formula, symmetry, case, theory, remark, result
Ga2Mn2Si(0001) slab, P-3m1, 10.0 Å film, PBEsol+DMFT, -, largest lasting moment of a d shell in the paramagnet 2.968 μB; largest instantaneous moment of a d shell 3.243 μB
MgB4, Pnma, "Lu substituting for Mg, 1 in 8", TPSS, doubtful: it includes the strain energy of another functional's geometry, substitution energy -0.99 eV